Simulation summary

Co23B6 (Fm-3m), As substituting for Co (next to 3 B), 1 in 23; r2SCAN meta-GGA; DOS near E_F (about ±0.4 eV) 0.840 states/eV per atom; spin polarisation of the electronic states near the Fermi level -62.86 %; total spin magnetic moment of the cell 33.73 μB; maximum local spin moment 2.297 μB
Sr3Cu4Al2 (C2/m); r2SCAN meta-GGA; DOS near E_F (about ±0.4 eV) 0.473 states/eV per atom
Heusler Co2MnGa (Fm-3m), Re substituting for Mn, 25% Re; GGA-PBEsol; DOS near E_F (about ±0.4 eV) 0.570 states/eV per atom; spin polarisation of the electronic states near the Fermi level 61.38 %; total spin magnetic moment of the cell 16.05 μB; maximum local spin moment 2.877 μB
Ni3PdSi4 (I4mm); GGA-PBEsol; DOS near E_F (about ±0.4 eV) 0.297 states/eV per atom; max. Γ phonon freq. (computed cell) 413.8 cm^-1
famatinite (Cu3SbS4), Hf_Sb, substituted fraction x = 1/4; r2SCAN meta-GGA; DOS near E_F (about ±0.4 eV) 0.380 states/eV per atom
HfNb2TiO8 (Pm), Se substituting for O (site 4 of 8), 1 in 16; SOGGA11; DOS near E_F (about ±0.4 eV) 0.173 states/eV per atom
copper bismuth oxide (I4/mmm), Al_Cu, substituted fraction x = 1/5; HSE06 hybrid DFT; DOS near E_F (about ±0.4 eV) 0.075 states/eV per atom
tantalum disilicide (P3212), Sr_Ta, substituted fraction x = 1/9; HSE06 hybrid DFT; DOS near E_F (about ±0.4 eV) 0.220 states/eV per atom